Computed values

formula, case, theory, remark, core-level Ta 4f binding-energy shift (relative to Ta on Zr's site at charge +1) [eV]
m-ZrO2, "scandium incorporated on the zirconium sublattice adjacent to tantalum incorporated on the zirconium sublattice, charge 0, atom: Ta with 7 O at 1.94 to 2.24 Å, part of the defect", HSE06 ΔSCF on r2SCAN geometries, "such values missed their lab check, which had only other elements; the frozen core may make Ta's shifts 10 to 20% too large", -0.25